| crystal | space group | system | theory | result |
|---|---|---|---|---|
| PdK2H6 | Fm-3m, cubic | - | SOGGA | G_H 9.27 GPa; VRH Young's modulus 23.56 GPa; second-order elastic constant C11 28.96 GPa; second-order elastic constant C12 11.13 GPa; second-order elastic constant C44 9.52 GPa |
| Mo2Nb4Zr2Si3Ge | C2, monoclinic | - | PET-OMAD-S (machine-learned potential) | lowest optical-branch frequency at the BZ center (negative for an imaginary mode) 83.87 cm-1 |
| RhCo2Fe | I-4m2, tetragonal | with the lattice vectors of FeIr2Rh | r²SCAN | electronic DOS in a window of about ±0.2 eV centered on the Fermi energy 0.730 states/eV per atom; Fermi-surface average of v_F 3.779 10⁵ m/s; near-E_F spin polarization -59.58 %; largest local magnetic moment (spin contribution) 3.256 μB; orbital moment of the most magnetic element 0.069 μB |
| Sc5Ge3 | P63/mcm, hexagonal | +2.4% strain along [1-100], no Poisson relaxation | HSE | calculated band gap E_g 0.0 eV |
| hcp Ru | P63/mmc | -0.8% biaxial strain in the (0001) plane | MS-PBEl | electronic DOS in a window of about ±0.2 eV centered on the Fermi energy 0.738 states/eV per atom; Fermi-surface average of v_F 7.206 10⁵ m/s; E_strain 4.218 meV atom⁻¹; avg. in-plane stress (+ = tension) -6.141 GPa |
| CsGeTaS5 | P-1, triclinic | +3.6% biaxial strain parallel to (001), zero out-of-plane strain | SOGGA11 | calculated lowest direct bandgap 1.390 eV |
| PbAl2SnO6 | Amm2 | - | r2SCAN+rVV10 | strong optical absorption onset E_onset at 10 μm⁻¹ 2.826 eV; reflectivity R(λ = 589 nm) 18.98 %; index of refraction at 589 nm 2.506; optical constant k at λ = 589 nm 0.283; index of refraction at 193 nm 2.223; optical constant k at λ = 193 nm 1.026 |
| Ge3Si4C3 | Cm | - | HSE | atomic volume 14 Å³ per atom |